DFT (LDA) predicts that neutral Pt_{i} in Al4GaPt [#70] (24 atoms per supercell, pure elements as reference) (remark: doubtful: it includes the strain energy of another functional's geometry) has an E_f of -0.79 eV. DFT (LDA) predicts that neutral As_{P} (site 4 of 5) in Al3AsIn3P5 [#25] (24 atoms per supercell, pure elements as reference) (remark: doubtful: it includes the strain energy of another functional's geometry) has an E_f of 0.08 eV. DFT (r2SCAN) gives neutral Se_{i} in Se3Y4Zn [#221] (32 atoms per supercell, pure elements as reference) (remark: doubtful: the k-mesh, or the interpolation on it, may be too coarse) an E_f of 0.18 eV. PET-OMAD-S (machine-learned potential) gives neutral Zr_{Ru} in Ru2ScZr [#225] (32 atoms per supercell, pure elements as reference) an E_f of 2.25 eV. WC gives neutral V_{Li} (9-fold site) in α-Li3Sb (biaxially strained by +2.4% in the (0001) plane, supercell of 24 atoms, antimony-rich) (remark: doubtful: it includes the strain energy of another functional's geometry) an E_f of 0.86 eV. DFT (LDA) predicts that neutral V_{Te} in Mo2SSe2Te [#160] (24 atoms per supercell, pure elements as reference) (remark: doubtful: it includes the strain energy of another functional's geometry) has an E_f of 2.32 eV. DFT (PBEsol) gives a neutral O vacancy (6-fold site) in CaZnO2 [Pnma] (32-atom cell, from the pure elements) an E_f of 4.76 eV. DFT (LDA) predicts that neutral V_{Sn} (site 3 of 3) in HgSe6Sn5 [#12] (36 atoms per supercell, pure elements as reference) has an E_f of 0.67 eV. hybrid DFT (HSE06) predicts that neutral V_{Si} (3-fold site) in Ru12Si7Zr2 [#174] (42 atoms per supercell, pure elements as reference) (remark: doubtful: it includes the strain energy of another functional's geometry) has an E_f of 2.73 eV. optB88-vdW predicts that neutral V_{Te} (site 3 of 4) in Mo2NbSe2Te4 [#156] (36 atoms per supercell, pure elements as reference) (remark: doubtful: it includes the strain energy of another functional's geometry) has an E_f of 2.25 eV. DFT (r2SCAN) predicts that neutral Al_{Ni} in AlCoNbNi [#216] (32 atoms per supercell, pure elements as reference) (remark: doubtful) has an E_f of 0.78 eV. optB86b-vdW predicts that neutral V_{Hf} (next to 3 C and 1 N) in CHf2N [#160] (28 atoms per supercell, pure elements as reference) (remark: doubtful: it includes the strain energy of another functional's geometry) has an E_f of 5.75 eV.